1. diffusion of Co along the fcc Cu Σ5 (210)[001] symmetric tilt GB: DFT (PBEsol) (remark: the same calculation in r2SCAN missed its lab check) energy of substitutional Co relative to the lowest-energy Co configuration there 0.00 eV, relative energy of the substitutional Co–vacancy pair on Cu sites, referenced to the most stable Co state there 0.61 eV, energy difference between the Co interstitial or interstitialcy and the most stable state of Co there 0.37 eV
2. Co diffusion along the coincidence interface of Ru(0001) with β-Si3N4(0001), coincidence-site match of 25:3 surface cells, θ = 30°, Si<sub>3</sub>N<sub>4</sub> strain 2.6%, 2.6%: r2SCAN meta-GGA (remark: this method missed its lab check; an idealized interface) energy of substitutional Co relative to the lowest-energy Co configuration there 0.00 eV, relative energy of the substitutional Co–vacancy pair on Ru sites, referenced to the most stable Co state there 1.11 eV, energy difference between the Co interstitial or interstitialcy and the most stable state of Co there 0.99 eV